Simulation summary

r²SCAN+rVV10 run on Cu2SeBr(116) surface (space group I-42d) finished: surface energy γ = 0.5 J m⁻²